Computed values

Calculations on ZrMg₃ (space group No. 123) with rSCAN yield a volume of 22.1 Å^3/atom.
With optB86b-vdW, we obtain for PtCoGe (space group No. 216) (at the lattice parameters of RhPtGe) a density of states within about 0.2 eV of the Fermi energy of 0.692 states/eV per atom, an average band velocity magnitude at E_F of 4.326 10⁵ m/s and a maximum spin magnetic moment on a single atom of 0.000 Bohr magnetons.
With HSE06, we obtain for Cd₃Mg₃Se₅Te (space group No. 156) a volume of 28.7 Å^3/atom.
With HSE06, we obtain for MgRh₅ (space group No. 65) (remark: without LO-TO splitting) a maximum zone-center phonon frequency (no LO-TO splitting) of 314 1/cm.
With PET-OMat-S (machine-learned potential), we obtain for CoMnTiHf (space group No. 99) (remark: without LO-TO splitting) a maximum zone-center phonon frequency (no LO-TO splitting) of 297 1/cm.
Calculations on ordered Ga₀.₂₅Al₀.₇₅As₀.₅P₀.₂₅Sb₀.₂₅ (space group No. 6) with TASK yield a harmonic mean of the directional hole effective masses of 0.277 m_e.
Calculations on Nb5Co (space group P4/mmm) with r2SCAN+rVV10 yield a volume of 16.6 Å^3/atom.
With r2SCAN, we obtain for B5N4P (space group Imm2) a calculated band gap of 0.73 eV.
Calculations on WGe (space group P213) (-1.5% uniaxial strain along [111]) with SevenNet-l3i5 (machine-learned potential) (remark: without LO-TO splitting) yield a maximum zone-center phonon frequency (no LO-TO splitting) of 240 1/cm.
With HSE06, we obtain for LiCrO2 (space group P2/c) a magnetization M of 0.00 Bohr magnetons per atom.
With rVV10, we obtain for Sc3HgGa2 (space group P4/mmm) a density of states within about 0.2 eV of the Fermi energy of 0.667 states/eV per atom.
With PBEsol, we obtain for BaTiO3 (space group Amm2) a lowest ω_opt(Γ) (< 0 if imaginary) of -73.06 1/cm, a mean electronic dielectric constant ε_∞ of 6.054 and a directionally averaged long-wavelength refractive index of 2.461. In experiments on it, the refractive index is 2.395 (orthorhombic, at 589 nm, least principal value). In experiments on BaTiO3 (P4mm), the electronic permittivity is 5.4.